| crystal | case | functional | remark | result |
|---|---|---|---|---|
| amorphous oxide of In and Ga in the atomic ratio 2:1 | O atom (of those within 4 Å) whose 1s level changes most at an O vacancy (charge +2) | r²SCAN ΔSCF | not checked against measurements; a learned potential made the glass; without the cell's charged background, about 0.2 eV higher per unit of positive charge; some sites aren't minima in HSE06; some sites include a lasting rearrangement of the glass | average O 1s binding energy of the 6 sites bonded to 3 In and 1 Ga minus the average for O in the defect-free film 0.13 eV; average O 1s binding energy of the 4 sites bonded to 1 In and 2 Ga minus the average for O in the defect-free film 0.65 eV |
| baddeleyite (zirconia) | pair made of a substitutional Ta impurity at the Zr site and an O vacancy, 0 charge state, spin-1/2, at the O site with 4 Zr neighbors at an average distance of 2.21 Å, near-C1 symmetry | r²SCAN on HSE06 geometries | - | spin population summed over all O atoms 0.25 electrons; spin population summed over all Ta atoms 0.56 electrons; spin population summed over all Zr atoms 0.19 electrons |
| B transport along the symmetric Σ13 (431)[-111] tilt grain boundary in bcc W | - | r2SCAN | this method missed its lab check | activation enthalpy of diffusion in the [-111] direction, including any defect formation enthalpy 0.95 eV; activation enthalpy of diffusion in the [2-57] direction, including any defect formation enthalpy 3.20 eV; activation energy in the easiest direction minus the bulk value -0.75 eV; difference between grain-boundary and bulk activation energies plus segregation energy (lowest-barrier direction) -4.06 eV |
| OH/H-terminated GaAs(110) (one OH on each surface Ga, one H on each surface As) | band of the Mo-O stretch of O bonded to Ga and Mo (mixed with the Ga-O stretch of O bonded to Ga and Mo; one mode per cell) at the reacting site after the step O-H* + MoO2Cl2 → O-MoO2Cl* + HCl, 1.4 nm² surface cell | PBEsol | the product may have lower forms | average interatomic distance in the bonds that stretch 1.797 Å |